Within r²SCAN, Ni3 Rh3 Sc2 in Pmmm is found to have a magnetic moment of 0.31 μB per atom. Mg2CrTiN4 in P2/m was studied in r²SCAN, where its magnetic moment equals 0.25 μB per atom.